Computed values

| Crystal | Case | Method | Remark | Ga 2p3/2 chemical shift referenced to the substrate's own Ga 2p3/2 line [eV] |
|---|---|---|---|---|
| amorphous InGaZnO4 with 6.9 OH per nm² | surface Ga atom (bonded to 3 O, and to O of the adsorbate; 1.2 Å below the adsorbate-free surface's top heavy atom) beside intact adsorbed AlMe2(OiPr), coverage 0.86 per nm² | PBEsol ΔSCF on r²SCAN+rVV10 geometries | its lab check passed, but had no case like this; one small patch, and a learned potential made the glass; the surface is metastable, as it has a lower form; a bond of the surface opens | 0.60 |